| Crystal | Symmetry | System | Functional | Theoretical band gap E_g [eV] |
|---|---|---|---|---|
| HfNiCuIn | F-43m | - | HSEsol | 0.00 |
| Ba2SF2 | P-3m1 | on the lattice of Sr2SF2 | DD-r2SCANH | 5.51 |
| K3YNb2O8 | P-3m1 | - | DD-r2SCANH | 7.75 |
| In₂Al₃As₄Sb | Cm, no. 8 | - | GW (G₀W₀@HSE06) | 1.75 |